With PBE+D3(BJ), we obtain for a sheet of rhombohedral BiI3 in R-3 (1 layer) an average nearest-neighbour interatomic distance of 3.098 angstrom, a distance between the outermost atomic planes of 3.648 angstrom and a length of lattice vector a of 7.541 angstrom.

With GGA-PBEsol, we obtain for a rhombohedral ordered Hf0.5Zr0.5RuSb(11-20) slab in R3m (d_slab = 8.8 Å) an average nearest-neighbour interatomic distance of 2.597 angstrom, a film thickness (nucleus to nucleus) of 6.928 angstrom and a minimum nearest-neighbour distance of 2.552 angstrom.

With GGA-PBE, we obtain for a (110) surface slab of sodium chloride (roughly 8 Å in thickness, outermost Na sites occupied by K) an average nearest-neighbour interatomic distance of 2.846 angstrom, a distance between the outermost atomic planes of 6.362 angstrom and a distance from a substituent to the closest unsubstituted atom of the slab of 2.842 angstrom.

With GGA-PBE, we obtain for a rhombohedral rhodium(III) oxide(0001) slab in R-3c (d_slab = 18.7 Å) an average nearest-neighbour interatomic distance of 2.019 angstrom, a film thickness (nucleus to nucleus) of 17.39 angstrom and a minimum nearest-neighbour distance of 1.923 angstrom.

With GGA-PBEsol, we obtain for a rhombohedral ordered Mg0.5Zn0.5O(11-20) slab in R-3m (d_slab = 9.0 Å) an average nearest-neighbour interatomic distance of 2.037 angstrom, a film thickness (nucleus to nucleus) of 7.442 angstrom and a minimum nearest-neighbour distance of 1.993 angstrom.

With GGA-PBEsol, we obtain for a rutile tin dioxide(1 0 0) slab (d_slab = 4.8 Å) an average nearest-neighbour interatomic distance of 2.015 angstrom, a film thickness (nucleus to nucleus) of 4.456 angstrom and a minimum nearest-neighbour distance of 2.009 angstrom.

With PBE+D3(BJ), we obtain for a 2D form of ε-gallium selenide (3L) an average nearest-neighbour interatomic distance of 2.461 angstrom, a distance between the outermost atomic planes of 20.68 angstrom and a mean interlayer distance of 7.933 angstrom.

Calculations on a monoclinic ordered Si0.5Ge0.25Sn0.25(0 1 0) slab in Cm (d_slab = 5.1 Å) with GGA-PBEsol yield an average nearest-neighbour interatomic distance of 2.536 angstrom, a film thickness (nucleus to nucleus) of 3.387 angstrom and a minimum nearest-neighbour distance of 2.424 angstrom.

With GGA-PBEsol, we obtain for a trigonal lanthanum yttrium oxide(11-20) slab in P-3m1 (d_slab = 5.7 Å) an average nearest-neighbour interatomic distance of 2.223 angstrom, a film thickness (nucleus to nucleus) of 4.064 angstrom and a minimum nearest-neighbour distance of 2.082 angstrom.

Calculations on a tetragonal yttrium tetraboride(1 0 0) slab in P4/mbm (d_slab = 14.0 Å) with DFT-LDA yield an average nearest-neighbour interatomic distance of 1.857 angstrom, a film thickness (nucleus to nucleus) of 13.01 angstrom and a minimum nearest-neighbour distance of 1.607 angstrom.

With GGA-PBE, we obtain for a cubic AgPdAl2(1 1 0) slab in Fm-3m (d_slab = 6.6 Å) an average nearest-neighbour interatomic distance of 2.685 angstrom, a film thickness (nucleus to nucleus) of 4.897 angstrom and a minimum nearest-neighbour distance of 2.636 angstrom.

Calculations on a tetragonal NbMnN(1 1 0) slab in I41md (d_slab = 6.0 Å) with GGA-PBE yield an average nearest-neighbour interatomic distance of 1.932 angstrom, a film thickness (nucleus to nucleus) of 4.592 angstrom and a minimum nearest-neighbour distance of 1.840 angstrom.